Computed values

gaseous CoOF2⁺ (triplet, cation of: difluorooxocobalt) was studied in ωB97X-D3(BJ) (remark: lacks the spin-orbit correction), where its Co–O separation equals 2.166 Å, its central atom–ligand distance d(Co–F) equals 1.673 Å, its F–Co–F angle equals 152 degrees and its θ_F-Co-O equals 104 degrees.
Within ωB97X-D3(BJ), gaseous CoOF (name: fluorooxocobalt) is found to have a Co–O separation of 1.615 Å, a Co–F separation of 1.765 Å and a θ_F-Co-O of 180 degrees.